{"formula": "zinc-blende Ge0.5Si0.5", "sg": "F-43m, #216", "case": "Al atom occupying a Ge lattice site, modeled as ordered, q = -1 defects at 1E20/cm³, 300 K, single-mode relaxation-time approximation, no phonon scattering by electrons or holes", "xc": "HSE06 (partly with r2SCAN force constants) + T-matrix and Boltzmann transport", "remark": "the same calculation in r2SCAN missed its lab check on dopants that give free carriers; the real, disordered material conducts heat much less well", "phonon frequency (below which 50% of the heat is carried) [THz]": 1.9, "phonon mean free path (below which 50% of the heat is carried) [nm]": 860}
{"formula": "corundum (alumina)", "case": "C atom occupying an Al lattice site, RTA at 300 K, 1×10²⁰ cm⁻³ defects in the +1 charge state, C displaced from the lattice site on relaxation, without phonon–carrier scattering", "xc": "r2SCAN + T-matrix and Boltzmann transport", "remark": "this method missed its lab check on dopants that give free carriers; the defect's scattering is probably a little low", "phonon frequency (below which 50% of the heat is carried) [THz]": 3.9, "phonon mean free path (below which 50% of the heat is carried) [nm]": 69}
{"formula": "3C-SiC", "sg": "F-43m", "case": "Ti on Si's site, neutral, 1e20 defects/cm³, 300 K, relaxation-time approximation", "xc": "r2SCAN + T-matrix and Boltzmann transport", "remark": "this method missed its lab check; may not be converged in the phonon mesh", "phonon frequency (below which 50% of the heat is carried) [THz]": 3.1, "phonon mean free path (below which 50% of the heat is carried) [nm]": 1000}
{"formula": "diamond cubic silicon", "sg": "Fd-3m, #227", "case": "substitutional B atom, -1 charge state, 1 × 10²⁰ defects per cm³, at 300 K within the relaxation time approximation, excluding scattering by free carriers", "xc": "HSE06 (partly with r2SCAN force constants) + T-matrix and Boltzmann transport", "remark": "the same calculation in r2SCAN missed its lab check on dopants that give free carriers", "phonon frequency (below which 50% of the heat is carried) [THz]": 2.1, "phonon mean free path (below which 50% of the heat is carried) [nm]": 1100}
{"formula": "cubic BAs", "sg": "F-43m", "case": "Ge on As's site, charge -1, no free-carrier scattering, 1e20 defects/cm³, 300 K, relaxation-time approximation", "xc": "HSE06 (partly with r2SCAN force constants) + T-matrix and Boltzmann transport", "remark": "the same calculation in r2SCAN missed its lab check on dopants that give free carriers; the change in the bonds probably reaches beyond the atoms calculated", "phonon frequency (below which 50% of the heat is carried) [THz]": 5.4, "phonon mean free path (below which 50% of the heat is carried) [nm]": 610}
{"formula": "zinc-blende GaAs", "sg": "F-43m", "case": "Ge on Ga's site, charge +1, no free-carrier scattering, 1e20 defects/cm³, 300 K, relaxation-time approximation", "xc": "r2SCAN + T-matrix and Boltzmann transport", "remark": "this method missed its lab check on dopants that give free carriers; the defect's scattering is probably a little low", "phonon frequency (below which 50% of the heat is carried) [THz]": 1.7, "phonon mean free path (below which 50% of the heat is carried) [nm]": 190}
{"formula": "BN (boron nitride)", "sg": "F-43m, #216", "case": "interstitial Ni, 1e20 neutral defects per cm³ at 300 K, in the relaxation time approximation", "xc": "r2SCAN + T-matrix and Boltzmann transport", "remark": "this method missed its lab check; rough, as a distortion around the defect is nearly unstable", "phonon frequency (below which 50% of the heat is carried) [THz]": 13, "phonon mean free path (below which 50% of the heat is carried) [nm]": 45}
{"formula": "ZB indium phosphide", "case": "interstitial H, -1 charge state, 1 × 10²⁰ defects per cm³, at 300 K within the relaxation time approximation, excluding scattering by free carriers", "xc": "HSE06 (partly with r2SCAN force constants) + T-matrix and Boltzmann transport", "remark": "the same calculation in r2SCAN missed its lab check on dopants that give free carriers; the defect's scattering is probably a little low; rough, as an atom is too loosely held to be harmonic; rough, as it relaxed to another structure than r2SCAN's; that move may be an artifact of one k-point", "phonon frequency (below which 50% of the heat is carried) [THz]": 1.9, "phonon mean free path (below which 50% of the heat is carried) [nm]": 170}
{"formula": "3C-gallium phosphide", "case": "Sb atom occupying a P lattice site, 1e20 neutral defects per cm³ at 300 K, in the relaxation time approximation", "xc": "r2SCAN + T-matrix and Boltzmann transport", "remark": "this method missed its lab check", "phonon frequency (below which 50% of the heat is carried) [THz]": 1.6, "phonon mean free path (below which 50% of the heat is carried) [nm]": 420}
{"formula": "wurtzite aluminum nitride", "sg": "P63mc, #186", "case": "interstitial Fe, +2 charge state, 1 × 10²⁰ defects per cm³, at 300 K within the relaxation time approximation, excluding scattering by free carriers", "xc": "PBEsol (partly with r2SCAN force constants) + T-matrix and Boltzmann transport", "remark": "the same calculation in r2SCAN missed its lab check on dopants that give free carriers; the defect's scattering is probably a little low", "phonon frequency (below which 50% of the heat is carried) [THz]": 3.6, "phonon mean free path (below which 50% of the heat is carried) [nm]": 330}
{"formula": "monoclinic gallium oxide", "case": "Se atom occupying an O lattice site, 3-fold O site (2 Ga_oct neighbors), q = 0, n_def = 1e20 cm⁻³, T = 300 K, BTE-RTA", "xc": "PBEsol (partly with r2SCAN force constants) + T-matrix and Boltzmann transport", "remark": "the same calculation in r2SCAN missed its lab check", "phonon frequency (below which 50% of the heat is carried) [THz]": 2.0, "phonon mean free path (below which 50% of the heat is carried) [nm]": 82}
{"formula": "B4 zinc oxide", "case": "P atom occupying an O lattice site, -1 charge state, 1 × 10²⁰ defects per cm³, at 300 K within the relaxation time approximation, excluding scattering by free carriers", "xc": "PBEsol (partly with r2SCAN force constants) + T-matrix and Boltzmann transport", "remark": "the same calculation in r2SCAN missed its lab check on dopants that give free carriers; the defect's scattering is probably a little low; the change in the bonds probably reaches beyond the atoms calculated", "phonon frequency (below which 50% of the heat is carried) [THz]": 1.8, "phonon mean free path (below which 50% of the heat is carried) [nm]": 110}
{"formula": "AlSb", "sg": "F-43m", "case": "vacancy on Al's site, charge -3, no free-carrier scattering, 1e20 defects/cm³, 300 K, relaxation-time approximation", "xc": "r2SCAN + T-matrix and Boltzmann transport", "remark": "this method missed its lab check on dopants that give free carriers; the defect's scattering is probably a little low; the change in the bonds probably reaches beyond the atoms calculated; a lower structure may have been missed; this charge state may not be the stable one", "phonon frequency (below which 50% of the heat is carried) [THz]": 0.94, "phonon mean free path (below which 50% of the heat is carried) [nm]": 490}
{"formula": "wurtzite GaN", "sg": "P63mc", "case": "interstitial O, charge +1, 1 unpaired electron, no free-carrier scattering, 1e20 defects/cm³, 300 K, relaxation-time approximation", "xc": "r2SCAN + T-matrix and Boltzmann transport", "remark": "this method missed its lab check on dopants that give free carriers; the defect's scattering is probably a little low; leaves out scattering by the defect's spin or reorientation", "phonon frequency (below which 50% of the heat is carried) [THz]": 2.2, "phonon mean free path (below which 50% of the heat is carried) [nm]": 800}
{"formula": "diamond (carbon)", "case": "substitutional Ni atom, q = +1, S = 1/2, n_def = 1 × 10²⁰ cm⁻³, T = 300 K, RTA solution, no scattering by free electrons or holes", "xc": "HSE06 (partly with r2SCAN force constants) + T-matrix and Boltzmann transport", "remark": "the same calculation in r2SCAN missed its lab check on dopants that give free carriers; leaves out scattering by the defect's spin or reorientation; rough, as its spin state depends on the k-points; rough, as a distortion around the defect is nearly unstable", "phonon frequency (below which 50% of the heat is carried) [THz]": 17, "phonon mean free path (below which 50% of the heat is carried) [nm]": 74}
{"formula": "β-silicon nitride", "case": "C atom occupying a N lattice site, 2c (on the threefold axis) N site, neutral, 1 unpaired electron, 1e20 defects/cm³, 300 K, relaxation-time approximation", "xc": "r2SCAN + T-matrix and Boltzmann transport", "remark": "this method missed its lab check; leaves out scattering by the defect's spin or reorientation; this method makes the pure crystal's conductivity far too high", "phonon frequency (below which 50% of the heat is carried) [THz]": 4.6, "phonon mean free path (below which 50% of the heat is carried) [nm]": 280}
{"formula": "zinc-blende aluminum arsenide", "sg": "F-43m, #216", "case": "interstitial Zn, +2 charge state, 1 × 10²⁰ defects per cm³, at 300 K within the relaxation time approximation, excluding scattering by free carriers", "xc": "HSE06 (partly with r2SCAN force constants) + T-matrix and Boltzmann transport", "remark": "the same calculation in r2SCAN missed its lab check on dopants that give free carriers; the defect's scattering is probably a little low", "phonon frequency (below which 50% of the heat is carried) [THz]": 1.5, "phonon mean free path (below which 50% of the heat is carried) [nm]": 440}
{"formula": "B3 aluminum phosphide", "case": "B atom occupying a P lattice site, -2 charge state, 1 × 10²⁰ defects per cm³, at 300 K within the relaxation time approximation, excluding scattering by free carriers", "xc": "PBEsol (partly with r2SCAN force constants) + T-matrix and Boltzmann transport", "remark": "the same calculation in r2SCAN missed its lab check on dopants that give free carriers; the defect's scattering is probably a little low", "phonon frequency (below which 50% of the heat is carried) [THz]": 2.3, "phonon mean free path (below which 50% of the heat is carried) [nm]": 340}
{"formula": "wurtzite beryllium oxide", "sg": "P63mc, #186", "case": "C atom occupying a Be lattice site, q = -4, C relaxed off-site to a vacancy–interstitial-like geometry, no electron–phonon scattering, defect density 1e20 cm⁻³, T = 300 K, relaxation time approximation", "xc": "HSE06 (partly with r2SCAN force constants) + T-matrix and Boltzmann transport", "remark": "the same calculation in r2SCAN missed its lab check on dopants that give free carriers; the defect's scattering is probably a little low", "phonon frequency (below which 50% of the heat is carried) [THz]": 7.5, "phonon mean free path (below which 50% of the heat is carried) [nm]": 27}
{"formula": "ZnInGaO4 (indium gallium zinc oxide)", "sg": "R3m, #160", "case": "Mg atom occupying a Zn lattice site, ordered structure, neutral defects at 1 × 10²⁰ cm⁻³, 300 K, RTA", "xc": "r2SCAN + T-matrix and Boltzmann transport", "remark": "this method missed its lab check; the real, disordered material conducts heat much less well", "phonon frequency (below which 50% of the heat is carried) [THz]": 1.7, "phonon mean free path (below which 50% of the heat is carried) [nm]": 210}
{"formula": "bixbyite indium oxide", "sg": "Ia-3, #206", "case": "Y atom occupying an In lattice site, 1×10²⁰ cm⁻³ of neutral defects at In(C2) sites, BTE-RTA at 300 K", "xc": "r2SCAN + T-matrix and Boltzmann transport", "remark": "this method missed its lab check", "phonon frequency (below which 50% of the heat is carried) [THz]": 1.6, "phonon mean free path (below which 50% of the heat is carried) [nm]": 130}
{"formula": "zinc-blende indium arsenide", "case": "vacant As lattice site, +1 charge state, 1 × 10²⁰ defects per cm³, at 300 K within the relaxation time approximation, excluding scattering by free carriers", "xc": "HSE06 (partly with r2SCAN force constants) + T-matrix and Boltzmann transport", "remark": "the same calculation in r2SCAN missed its lab check on dopants that give free carriers; the defect's scattering is probably a little low; a lower structure may have been missed; this charge state may not be the stable one", "phonon frequency (below which 50% of the heat is carried) [THz]": 0.72, "phonon mean free path (below which 50% of the heat is carried) [nm]": 390}
{"formula": "rutile SnO2", "sg": "P42/mnm", "case": "300 K, relaxation-time approximation", "xc": "r2SCAN + Boltzmann transport (3- and 4-phonon and isotope scattering)", "phonon frequency (below which 10% of the heat is carried) [THz]": 0.78, "phonon frequency (below which 50% of the heat is carried) [THz]": 3.1, "phonon frequency (below which 90% of the heat is carried) [THz]": 7.1}
{"formula": "zinc-blende gallium antimonide", "case": "relaxation time approximation (RTA), T = 300 K", "xc": "r2SCAN + Boltzmann transport (3- and 4-phonon and isotope scattering)", "phonon frequency (below which 10% of the heat is carried) [THz]": 0.47, "phonon frequency (below which 50% of the heat is carried) [THz]": 1.2, "phonon frequency (below which 90% of the heat is carried) [THz]": 2.7}